Computed values

Within r2SCAN, MoRh2Cu (Cmcm) is found to have a formation energy per atom of -0.10 eV/atom.
Within r2SCAN, In2GeSe2 (R3m) is found to have a formation energy per atom of -0.54 eV/atom.
Ba3SnO (Cmcm) was studied in r2SCAN, where its density equals 5.45 g/cm^3, its energy relative to the most stable decomposition products equals 199 meV atom⁻¹, its atomization energy per atom equals 3.87 eV/atom and its DOS(EF) equals 0.23 per eV per atom.
The (001) surface of PrBi2O4Cl (P4/mmm) was studied in r2SCAN+rVV10 (remark: 4f levels left out), where its E_vac − E_VBM equals 6.97 eV.
Within r2SCAN, ZrTiMn3Ni (R3m) is found to have a formation energy per atom of -0.24 eV/atom.
AgCuSb2Te2S2 (Cmc2_1) was studied in vdW-DF3-opt2, where its density equals 6.18 g/cm^3, its energy relative to the most stable decomposition products equals 70 meV atom⁻¹ and its DOS(EF) equals 0.15 per eV per atom.
Within r2SCAN, NaCuF3 (P-1) (element: Na) is found to have a mean binding energy Eb of the Na atoms of 5.04 eV, a mean deinsertion voltage from the starting composition to the Na-free host of 5.04 V, a relative volume increase over the lattice with all sodium extracted of 28.0 %, a decomposition energy after full sodium extraction (negative if stable) of 6 meV atom⁻¹ and a cathode specific energy vs. Na metal of 941 Wh/kg.
Within r2SCAN, Zr3Mo2Co2Si2 (Pnma) is found to have a V/N of 15.9 Å³/atom.
Within r2SCAN+rVV10, Mn2GeSe5 (P-3m1) (remark: the magnetic order is undecided) is found to have a magnetic moment of 1.00 μ_B/atom.
Cu5TeS4 (Pc) was studied in r2SCAN, where its formation energy per atom equals -0.24 eV/atom.
La2HfO4 (P63/mmc) was studied in r2SCAN, where its V/N equals 15.9 Å³/atom.
In the lab, CrSi2 (P6222) shows a work function of 3.7 eV. CrSi2 (103) (I4/mmm) (spin-unpolarized) was studied in PBEsol, where its electron work function equals 4.64 eV.
Within r2SCAN+U, NiPd2O5 (P-1) is found to have a V/N of 10.4 Å³/atom.
NaCr2OF5 (Pmc2_1) was studied in r2SCAN+U, where its V/N equals 11.8 Å³/atom.
Ba3CS (C2/m) was studied in r2SCAN, where its V/N equals 40.5 Å³/atom.
Within r2SCAN, NaNbO3 (I41) is found to have a modulus of elasticity in shear of 21 GPa and an elastic modulus (E) of 55 GPa.
Fe6PdCuAl8 (P4/mmm) was studied in r2SCAN, where its magnetic moment equals 0.26 μ_B/atom.
Within r2SCAN, CaNi5 (P6/mmm) is found to have a V/N of 13.4 Å³/atom.
Within r2SCAN, ZnAl3O5 (C2/c) is found to have a magnetic moment of 0.00 μ_B/atom.
Within r2SCAN, Mn2Rh2H (Cmce) is found to have an incompressibility of 164 GPa.
Ag2GeRuSiS5 (Cc) (spin-unpolarized) was studied in r2SCAN+rVV10, where its formation energy per atom equals -0.31 eV/atom.
Ce6Fe2Ga (010) (C2/m) was studied in r2SCAN, where its specific surface energy equals 0.91 J m⁻².
Within r2SCAN+rVV10, AlSnTaO6 (P321) is found to have a formation energy per atom of -2.81 eV/atom.
Within r2SCAN, CrRu3Si2 (P-3m1) is found to have a maximum local magnetic moment of 2.35 μ_B, a magnetisation μ0M of 0.00 T and a min(E_non-FM) − EFM of -72 meV per magnetic atom.